Calculated properties

crystal  space group  system  functional  result
half-Heusler TiPtGe  F-43m  temperature: 300  GGA-PBEsol  lattice thermal conductivity in its best direction at 300 K by the Boltzmann equation in PBEsol 27.53 W/(m K); mean lattice thermal conductivity with one isotope of each element at 300 K by the Boltzmann equation in PBEsol 28.29 W/(m K); share of the heat-carrying phonons' scattering that is by four-phonon collisions at 300 K by the Boltzmann equation in PBEsol 3.2 %; free path beyond which half of the heat is carried at 300 K by the Boltzmann equation in PBEsol 174.9 nm; lattice thermal conductivity along a at 300 K by the Boltzmann equation in PBEsol 27.53 W/(m K); lattice thermal conductivity along b at 300 K by the Boltzmann equation in PBEsol 27.53 W/(m K)
Sr2Sb  I4/mmm  -  r2SCAN+rVV10  shear modulus 23 GPa; Young's modulus 55 GPa
Pr2ZnSb4  P-4m2  -  r²SCAN  energy of formation -0.87 eV/atom
K2PtC2  P-3m1  -  r²SCAN  bulk modulus 43 GPa
Ce4ZrO10  R-3m  -  r2SCAN+rVV10  energy of formation -3.75 eV/atom
clinopyroxene NaScGe2O6  -  -  r²SCAN  density 4.13 g/cm³; energy above competing phases -29 meV/atom; cohesive energy 5.42 eV/atom
MgBeS2  I-42d  -  r²SCAN  lattice thermal conductivity in its best direction at 300 K by the Boltzmann equation in r2SCAN 25.51 W/(m K); rise in the lattice thermal conductivity in r2SCAN at 300 K with one isotope of each element 3.59 %
Fe6Ga  R-3m  -  r²SCAN  density 8.06 g/cm³; energy above competing phases 5 meV/atom; cohesive energy 4.48 eV/atom; states at Fermi level 0.44 per eV per atom
Sc3RhSi3  Pnma  wavelength: 555, thickness: 200  PBEsol, from the optical spectrum  plasma energy of the free electrons 1.74 eV
ordered Ga0.2Al0.8Sb  Imm2  -  Boltzmann equation in r2SCAN+rVV10  share of the lattice thermal conductivity that is tunnelling between modes at 300 K by the Boltzmann equation in r2SCAN 0.46 %; ratio of the best direction's lattice thermal conductivity to the worst's at 300 K by the Boltzmann equation in r2SCAN 1.28; lattice thermal conductivity in its worst direction at 300 K by the Boltzmann equation in r2SCAN 32.62 W/(m K); mean width of the phonons, as a share of their frequency, at 300 K by the Boltzmann equation in r2SCAN 0.32 %; mean lattice thermal conductivity in r2SCAN with dispersion forces at 300 K 37.0 W/(m K)
La2InGe2  P4/mbm  -  r2SCAN+rVV10  volume 26.1 Å³/atom
Ba2YAlTe5(010)  Cmc21  -  r²SCAN  surface energy 0.34 J/m2